{"formula": "intermetallic Ir3PtCu2Al10", "sg": "Amm2", "xc": "PET-MAD-S 1.6 (machine-learned potential)", "remark": "without LO-TO splitting", "highest phonon wavenumber at q = 0 (without LO–TO splitting) [1/cm]": 395}
{"formula": "copper iron antimonide CuFeSb", "sg": "P4/nmm", "xc": "DFT (PBEsol)", "remark": "without LO-TO splitting", "highest phonon wavenumber at q = 0 (without LO–TO splitting) [1/cm]": 253}
{"formula": "Zr5C4O", "sg": "R-3m", "xc": "DFT (PBEsol)", "remark": "without LO-TO splitting", "highest phonon wavenumber at q = 0 (without LO–TO splitting) [1/cm]": 638}
{"formula": "intermetallic Sr2AuAl", "sg": "Amm2", "xc": "HSE06 hybrid DFT", "remark": "without LO-TO splitting", "highest phonon wavenumber at q = 0 (without LO–TO splitting) [1/cm]": 269}
{"formula": "HfGe2Si3N8", "sg": "Cc", "xc": "DFT (PBEsol)", "remark": "without LO-TO splitting", "highest phonon wavenumber at q = 0 (without LO–TO splitting) [1/cm]": 1006}
{"formula": "ordered In0.25Al0.75P0.25Sb0.75", "sg": "Pmm2", "xc": "DFT (PBEsol)", "remark": "without LO-TO splitting", "highest phonon wavenumber at q = 0 (without LO–TO splitting) [1/cm]": 364}
{"formula": "cesium gold telluride CsAuTe", "sg": "Cmcm", "xc": "MACE-MPA-0 (machine-learned potential)", "remark": "without LO-TO splitting", "highest phonon wavenumber at q = 0 (without LO–TO splitting) [1/cm]": 200}
{"formula": "NdRu2AsP", "sg": "I4mm", "xc": "PET-OMat-S (machine-learned potential)", "remark": "without LO-TO splitting", "highest phonon wavenumber at q = 0 (without LO–TO splitting) [1/cm]": 337}
{"formula": "lithium mercury gallium selenide LiHg2GaSe4", "sg": "I-4", "xc": "DFT (PBEsol)", "remark": "without LO-TO splitting", "highest phonon wavenumber at q = 0 (without LO–TO splitting) [1/cm]": 365}
{"formula": "intermetallic Mo4Cu3", "sg": "Fmmm", "xc": "MACE-MPA-0 (machine-learned potential)", "remark": "without LO-TO splitting", "highest phonon wavenumber at q = 0 (without LO–TO splitting) [1/cm]": 210}
{"formula": "Fe2Sb3", "sg": "R-3c", "xc": "SevenNet-0 (machine-learned potential)", "remark": "doubtful: it relaxed to a cell whose proportions differ from the given one's by over 8%; without LO-TO splitting", "highest phonon wavenumber at q = 0 (without LO–TO splitting) [1/cm]": 220}
{"formula": "cadmium magnesium copper arsenide Cd3Mg2Cu2As4", "sg": "P-3m1", "xc": "SevenNet-l3i5 (machine-learned potential)", "remark": "without LO-TO splitting", "highest phonon wavenumber at q = 0 (without LO–TO splitting) [1/cm]": 276}
{"formula": "TaNbAgCo3", "sg": "R3m", "xc": "MACE-MPA-0 (machine-learned potential)", "remark": "without LO-TO splitting", "highest phonon wavenumber at q = 0 (without LO–TO splitting) [1/cm]": 328}
{"formula": "Tl4CdHgS4", "sg": "P2/m", "xc": "r2SCAN meta-GGA", "remark": "without LO-TO splitting", "highest phonon wavenumber at q = 0 (without LO–TO splitting) [1/cm]": 369}
{"formula": "barium silver copper germanide Ba2Ag4CuGe3", "sg": "P-4m2", "xc": "PET-MAD-S 1.6 (machine-learned potential)", "remark": "without LO-TO splitting", "highest phonon wavenumber at q = 0 (without LO–TO splitting) [1/cm]": 173}
{"formula": "SbInO3", "sg": "Cm", "xc": "MACE-MPA-0 (machine-learned potential)", "remark": "without LO-TO splitting", "highest phonon wavenumber at q = 0 (without LO–TO splitting) [1/cm]": 632}
{"formula": "magnesium scandium selenide (MgSc2Se4)", "sg": "P-42m", "xc": "PET-OMat-S (machine-learned potential)", "remark": "without LO-TO splitting", "highest phonon wavenumber at q = 0 (without LO–TO splitting) [1/cm]": 286}
{"formula": "uranium gold arsenide UAuAs2", "sg": "P4/nmm", "xc": "PET-OMat-S (machine-learned potential)", "remark": "without LO-TO splitting", "highest phonon wavenumber at q = 0 (without LO–TO splitting) [1/cm]": 182}
{"formula": "C10H4N2S2", "sg": "P-1", "case": "at 2 GPa", "xc": "PET-OMAD-S+D3(BJ) (machine-learned potential)", "remark": "without LO-TO splitting", "highest phonon wavenumber at q = 0 (without LO–TO splitting) [1/cm]": 3125}
{"formula": "intermetallic PdCoIn4", "sg": "P4/mmm", "xc": "DFT (PBEsol)", "remark": "without LO-TO splitting", "highest phonon wavenumber at q = 0 (without LO–TO splitting) [1/cm]": 196}
{"formula": "ScAl2CNO", "sg": "R-3m", "xc": "MACE-MPA-0 (machine-learned potential)", "remark": "without LO-TO splitting", "highest phonon wavenumber at q = 0 (without LO–TO splitting) [1/cm]": 680}
{"formula": "zirconium platinum silicide ZrPtSi", "sg": "P-62m", "xc": "SevenNet-l3i5 (machine-learned potential)", "remark": "without LO-TO splitting", "highest phonon wavenumber at q = 0 (without LO–TO splitting) [1/cm]": 345}
{"formula": "C4Cl3CoO4Pb", "sg": "R3", "xc": "r2SCAN+D3(BJ)", "remark": "without LO-TO splitting", "highest phonon wavenumber at q = 0 (without LO–TO splitting) [1/cm]": 2171}
{"formula": "Mg3Hg3Se5Te", "sg": "P3m1", "xc": "SG4", "remark": "without LO-TO splitting", "highest phonon wavenumber at q = 0 (without LO–TO splitting) [1/cm]": 293}